crystal	symmetry	system	functional	remark	result
Mg2HfZrRh2Ga2	Fmm2	-	GGA-PBEsol	-	density of states within about 0.4 eV of the Fermi level 0.473 states/eV per atom
Cu₄Ag₂Al₉	C2/m, #12	uniaxial strain ε = -0.75% along [010]	GGA-PBEsol	-	density of states within about 0.4 eV of the Fermi level 0.323 states/eV per atom; energy relative to the unstrained cell 0.406 meV/atom; uniaxial stress, positive in tension -0.956 GPa
Ti2Nb4Ni9	Cm	-	GAM	-	density of states within about 0.4 eV of the Fermi level 1.026 states/eV per atom
CuInSe2	C2/m	-	LDA	-	density of states within about 0.4 eV of the Fermi level 0.345 states/eV per atom
LiNbIrAl	P4̄2m, #111	-1.6% isotropic strain within the (100) plane	LDA	-	density of states within about 0.4 eV of the Fermi level 0.255 states/eV per atom
MgCdCu₃Sn	P6₃mc, #186	-	LDA	-	density of states within about 0.4 eV of the Fermi level 0.233 states/eV per atom
Ta3O8	Pmma	+0.75% uniaxial strain along [010]	r²SCAN	-	density of states within about 0.4 eV of the Fermi level 0.417 states/eV per atom; energy relative to the unstrained cell 1.463 meV/atom; uniaxial stress, positive in tension 4.527 GPa
V5Ge3	P63/mcm	-1% uniaxial strain along [1-100]	GGA-PBEsol	-	density of states within about 0.4 eV of the Fermi level 0.965 states/eV per atom; spin polarisation near the Fermi level 1.38 %; largest spin moment on one atom 0.380 μB; energy relative to the unstrained cell 0.292 meV/atom; uniaxial stress, positive in tension -1.402 GPa
HfTi₂Fe₃Co₃Ga₃	Imm2, #44	-	GGA-PBEsol	-	density of states within about 0.4 eV of the Fermi level 0.412 states/eV per atom
Sc₈ZrC₆	R3̄, #148	under an applied pressure of 1.5 GPa	r²SCAN+SOC	-	density of states within about 0.4 eV of the Fermi level 0.423 states/eV per atom
Ti₃W₃Al₂C₄	P3m1, #156	+1.6% strain along the [0001] axis, no transverse cell relaxation	LAK	-	density of states within about 0.4 eV of the Fermi level 0.377 states/eV per atom
triclinic copper(II) tungstate	-	+1.2% isotropic strain within the (001) plane	MS-PBEl	-	density of states within about 0.4 eV of the Fermi level 0.349 states/eV per atom
MnPd₄Ni	P1̄, #2	-	GGA-PBEsol	-	density of states within about 0.4 eV of the Fermi level 1.202 states/eV per atom; spin polarisation near the Fermi level -21.85 %; highest zone-centre vibration of the computed cell 236.6 cm⁻¹; largest spin moment on one atom 3.765 μB
TiNb₅Co₄Ni₂	Imm2, #44	-	r²SCAN	doubtful: the cells may be in different spin or electronic states, so their differences needn't come from the stated change	density of states within about 0.4 eV of the Fermi level 0.918 states/eV per atom
Pd₃Ag₆Sn₂Bi	P3m1, #156	-	r²SCAN+rVV10	-	density of states within about 0.4 eV of the Fermi level 0.289 states/eV per atom
FeAu₄PdSb	P4/mmm, #123	-	LDA	not the ground state	density of states within about 0.4 eV of the Fermi level 0.881 states/eV per atom; largest spin moment on one atom 3.225 μB
ordered Ba₀.₅Ca₀.₅RuO₃	Pmn2₁, #31	under an applied pressure of 2.5 GPa	r²SCAN	-	density of states within about 0.4 eV of the Fermi level 0.807 states/eV per atom
copper germanium selenide	Fdd2, #43	-	GGA-PBEsol	-	density of states within about 0.4 eV of the Fermi level 0.183 states/eV per atom
ordered Zr₀.₅Ti₁.₅CoNiGe₂	Pm, #6	under an applied pressure of 3 GPa	HSE	-	density of states within about 0.4 eV of the Fermi level 0.440 states/eV per atom
Ca₄PtAg	C2/c, #15	+0.8% isotropic strain within the (001) plane	GGA-PBEsol	-	density of states within about 0.4 eV of the Fermi level 0.645 states/eV per atom; energy relative to the unstrained cell 0.499 meV/atom; mean in-plane stress, positive in tension 0.474 GPa
Pd₃Te₈	R3̄, #148	uniaxial strain ε = +1.6% along [0001]	GGA-PBEsol	-	density of states within about 0.4 eV of the Fermi level 0.505 states/eV per atom; energy relative to the unstrained cell 1.820 meV/atom; uniaxial stress, positive in tension 1.346 GPa
TaNb₆WC₄	P3m1, #156	-0.5% isotropic strain within the (0001) plane	r²SCAN	-	density of states within about 0.4 eV of the Fermi level 0.378 states/eV per atom; energy relative to the unstrained cell 1.127 meV/atom; mean in-plane stress, positive in tension -2.677 GPa
Ni₃AuSn₂	P6₃/mmc, #194	+1.5% (0001) biaxial strain, out-of-plane dimension fixed	MVS	-	density of states within about 0.4 eV of the Fermi level 0.528 states/eV per atom
TaNbCo4	P63mc	spins ferromagnetic	GGA-PBEsol	-	density of states within about 0.4 eV of the Fermi level 1.453 states/eV per atom; spin polarisation near the Fermi level -2.84 %
VMnFeMg	P4/nmm	-	PBEsol+SOC	doubtful	density of states within about 0.4 eV of the Fermi level 1.034 states/eV per atom; largest spin moment on one atom 2.886 μB; largest orbital moment on one atom, in size 0.068 μB
ScNi₂Si₃	I4/mmm, #139	uniaxial strain ε = +1% along [100]	N12	-	density of states within about 0.4 eV of the Fermi level 0.484 states/eV per atom; energy relative to the unstrained cell 0.769 meV/atom; uniaxial stress, positive in tension 1.825 GPa
Sc₅HfN₅	C2/m, #12	-	r²SCAN	-	density of states within about 0.4 eV of the Fermi level 0.279 states/eV per atom
Li2ReO3	R-3c	-	LDA	not the ground state	density of states within about 0.4 eV of the Fermi level 0.489 states/eV per atom; largest spin moment on one atom 0.000 μB
Ta₆W₅Nb	Immm, #71	-	GGA-PBEsol	-	density of states within about 0.4 eV of the Fermi level 0.848 states/eV per atom; shear modulus (Hill average) 70.64 GPa; Young's modulus (Hill average) 193.6 GPa; Poisson's ratio (Hill average) 0.370; longitudinal speed of sound in a polycrystal 4.439 km/s; transverse speed of sound in a polycrystal 2.014 km/s
BaPb3	R-3m	-0.8% biaxial strain in the (0001) plane	r²SCAN	-	density of states within about 0.4 eV of the Fermi level 0.467 states/eV per atom; energy relative to the unstrained cell 1.112 meV/atom; mean in-plane stress, positive in tension -0.533 GPa
MoSn₂	Fddd, #70	-	r²SCAN	-	density of states within about 0.4 eV of the Fermi level 0.468 states/eV per atom
SnV₂S₆	C2/m, #12	spin polarisation off	rev-vdW-DF2	doubtful: the average over energy may be far from the value at the Fermi level itself, and can even change the other way	density of states within about 0.4 eV of the Fermi level 0.545 states/eV per atom